compound, system, functional, remark, result
decomposition of adsorbed WO(C6H6) to adsorbed WO and adsorbed C6H6 on the W(110) surface, -, harmonic transition-state theory on RPBE//rev-vdW-DF2, "an adsorbate's ring lies on the surface, and has nearly left its metal", log10 of the forward rate constant in s⁻¹ (200 °C) 4.9; log10 of the forward rate constant in s⁻¹ (300 °C) 6.4; log10 of the forward rate constant in s⁻¹ (400 °C) 7.5
CH3OH* → CH2OH* + H* on Mo(321) precovered with 7.2 Cl/nm², 1.11 nm² cell, harmonic transition-state theory on RPBE//rev-vdW-DF2, -, "log10 of the forward rate constant in s⁻¹ (200 °C) -1.3; log10 of the forward rate constant in s⁻¹ (300 °C) 1.2; log10 of the forward rate constant in s⁻¹ (400 °C) 2.9; log10 of the backward rate constant in s⁻¹ (300 °C, per site at unit coverages) 4.5; log10 of the reaction probability per collision from the gas (300 °C, if the layer doesn't block it) -15.3"
reaction Mo((CH3)3CN)2(HN(CH3)2)(NH)* → Mo((CH3)3CN)2(NH)* + HN(CH3)2* on Mo/N-terminated β-Mo2N(001), -, harmonic transition-state theory on optB88-vdW//rev-vdW-DF2, the same calculation in rev-vdW-DF2 missed its lab check on barriers, log10 of the forward rate constant in s⁻¹ (200 °C) 9.0; log10 of the forward rate constant in s⁻¹ (300 °C) 9.7; log10 of the forward rate constant in s⁻¹ (400 °C) 10.2
reaction Hf(cyclo[CCHCHCHCH])Cp(NH)* → HfCp(NH)* + cyclo[CCHCHCHCH]* on Hf/N-terminated HfN(100), -, harmonic transition-state theory on rev-vdW-DF2, this method missed its lab check on barriers, "log10 of the forward rate constant in s⁻¹ (200 °C) -1.0; log10 of the forward rate constant in s⁻¹ (300 °C) 1.3; log10 of the forward rate constant in s⁻¹ (400 °C) 3.0; log10 of the backward rate constant in s⁻¹ (300 °C, per site at unit coverages) 9.8"
reaction Mo(N(CH3)2)* → Mo* + N(CH3)2* on Mo/Si-terminated tetragonal MoSi2(110), -, harmonic transition-state theory on RPBE//rev-vdW-DF2, -, "log10 of the forward rate constant in s⁻¹ (200 °C) -1.7; log10 of the forward rate constant in s⁻¹ (300 °C) 0.7; log10 of the forward rate constant in s⁻¹ (400 °C) 2.4; log10 of the backward rate constant in s⁻¹ (300 °C, per site at unit coverages) 8.5"
Ru(acac)3* → Ru(acac)2* + acac* step on ruthenium (0001) bearing 5.7 adsorbed CO per nm², "1.59 nm² cell, acac: acetylacetonate", harmonic transition-state theory on rev-vdW-DF2, "this method missed its lab check on clean surfaces' barriers; the path may rise further; only an estimate, as no saddle converged; may be too fast, as any rise to the separated fragments isn't counted", log10 of the forward rate constant in s⁻¹ (200 °C) 4.0; log10 of the forward rate constant in s⁻¹ (300 °C) 5.5; log10 of the forward rate constant in s⁻¹ (400 °C) 6.5
ALD surface step Ir(CH2CHCH2)(CO)3* + O* → Ir(CO)3* + CH2CH(CH2)O* on Ir(211) with 7.7 nm⁻² of preadsorbed O, 1.82 nm² cell, harmonic transition-state theory on optB88-vdW//rev-vdW-DF2, "the same calculation in rev-vdW-DF2 missed its lab check on clean surfaces' barriers; an adsorbed state may be short-lived; it may split as it lands; an earlier saddle may be higher; may be too fast, as any rise to the separated fragments isn't counted", "log10 of the forward rate constant in s⁻¹ (200 °C, per site at unit coverages) 1.8; log10 of the forward rate constant in s⁻¹ (300 °C, per site at unit coverages) 3.9; log10 of the forward rate constant in s⁻¹ (400 °C, per site at unit coverages) 5.3"
surface reaction SiH2C(CH3)(NCH3)2_ads → SiHC(CH3)(NCH3)2_ads + H_ads on NiSi(010) terminated by both Ni and Si atoms (axis convention b < a < c), -, harmonic transition-state theory on RPBE//rev-vdW-DF2, -, "log10 of the forward rate constant in s⁻¹ (200 °C) 9.1; log10 of the forward rate constant in s⁻¹ (300 °C) 9.9; log10 of the forward rate constant in s⁻¹ (400 °C) 10.5; log10 of the backward rate constant in s⁻¹ (300 °C, per site at unit coverages) 8.2"
reaction Ni(acac)* → Ni(CH3C(O)CHC(CH2)O)* + H* on Si-terminated NiSi2(111), acac: acetylacetonate, harmonic transition-state theory on RPBE//rev-vdW-DF2, "the barrier may be too low, as DFT didn't follow the whole path", "log10 of the forward rate constant in s⁻¹ (200 °C) 5.7; log10 of the forward rate constant in s⁻¹ (300 °C) 7.0; log10 of the forward rate constant in s⁻¹ (400 °C) 7.9; log10 of the backward rate constant in s⁻¹ (300 °C, per site at unit coverages) 6.6"
surface reaction Rh(cyclo[CCHCHCHCH])(cod)(ads) → Rh(cod)(ads) + cyclo[CCHCHCHCH](ads) on Rh(111), "cod: 1,5-cyclooctadiene", harmonic transition-state theory on RPBE//rev-vdW-DF2, "an adsorbate's ring lies on the surface, and has nearly left its metal", log10 of the forward rate constant in s⁻¹ (200 °C) 7.6; log10 of the forward rate constant in s⁻¹ (300 °C) 8.6; log10 of the forward rate constant in s⁻¹ (400 °C) 9.2
elementary step AlH(CH3)2* → AlH(CH3)* + CH3* on the Al-terminated θ-CuAl2(001) slab bearing 2.2 OCH(CH3)CH2N(CH3)2 groups per nm², "1.83 nm² cell, dmap: 1-dimethylamino-2-propoxide", harmonic transition-state theory on RPBE//rev-vdW-DF2, "the layer rearranges into a higher form than its reference, and a lower one may exist; the surface itself rearranges", log10 of the forward rate constant in s⁻¹ (200 °C) -1.6; log10 of the forward rate constant in s⁻¹ (300 °C) 1.0; log10 of the forward rate constant in s⁻¹ (400 °C) 2.8
chlorine transfer from adsorbed Al(CH3CH(CH2)CH3)Cl to the Al-terminated NiAl(100) surface leaving adsorbed Al(CH3CH(CH2)CH3), -, harmonic transition-state theory on r2SCAN+rVV10//rev-vdW-DF2, the same calculation in rev-vdW-DF2 missed its lab check on barriers, "log10 of the forward rate constant in s⁻¹ (200 °C) 10.9; log10 of the forward rate constant in s⁻¹ (300 °C) 11.2; log10 of the forward rate constant in s⁻¹ (400 °C) 11.4; log10 of the backward rate constant in s⁻¹ (300 °C, per site at unit coverages) 6.1"
the reaction Ni(acac)2* + H* → Ni(acac)* + Hacac* on Al-terminated Ni2Al3(10-11), "Hacac: acetylacetone (enol), acac: acetylacetonate", harmonic transition-state theory on optB88-vdW//rev-vdW-DF2, "the same calculation in rev-vdW-DF2 missed its lab check on barriers; a much lower path may exist; only an estimate, as no saddle converged", "log10 of the forward rate constant in s⁻¹ (200 °C, per site at unit coverages) -21.4; log10 of the forward rate constant in s⁻¹ (300 °C, per site at unit coverages) -15.4; log10 of the forward rate constant in s⁻¹ (400 °C, per site at unit coverages) -11.1; log10 of the backward rate constant in s⁻¹ (300 °C, per site at unit coverages) -17.3"
Co(CO)4* dissociation to Co(CO)3* and CO* on the Si-terminated CoSi2(111) surface at a precoverage of 8.1 Cl nm⁻², 1.12 nm² cell, harmonic transition-state theory on RPBE//rev-vdW-DF2, "the surface itself rearranges; may be too fast, as any rise to the separated fragments isn't counted; the reactant is unbound in this method, so this means little", log10 of the forward rate constant in s⁻¹ (200 °C) -0.8; log10 of the forward rate constant in s⁻¹ (300 °C) 1.7; log10 of the forward rate constant in s⁻¹ (400 °C) 3.5
the reaction SiH3Cl* → SiH2Cl* + H* on Si-terminated MnP-type RhSi(011) (axes b < a < c) precovered with 4.4 CH2CHCH2 per nm², 1.58 nm² cell, harmonic transition-state theory on rev-vdW-DF2, "this method missed its lab check on clean surfaces' barriers; an adsorbed state may be short-lived; the layer rearranges into a higher form than its reference, and a lower one may exist; DFT didn't follow the whole path", log10 of the forward rate constant in s⁻¹ (200 °C) 3.3; log10 of the forward rate constant in s⁻¹ (300 °C) 4.7; log10 of the forward rate constant in s⁻¹ (400 °C) 5.7
"elementary step Si2Cl6* → SiCl2SiCl3* + Cl* on the Si-precovered (7.6 per nm²) Si-terminated IrSi(011) surface, axes b < a < c", 1.57 nm² cell, harmonic transition-state theory on r2SCAN+rVV10//rev-vdW-DF2, "the same calculation in rev-vdW-DF2 missed its lab check on clean surfaces' barriers; may be too fast, as any rise to the separated fragments isn't counted", log10 of the forward rate constant in s⁻¹ (200 °C) 9.8; log10 of the forward rate constant in s⁻¹ (300 °C) 10.2; log10 of the forward rate constant in s⁻¹ (400 °C) 10.5; log10 of the reaction probability per collision from the gas (300 °C) -1.9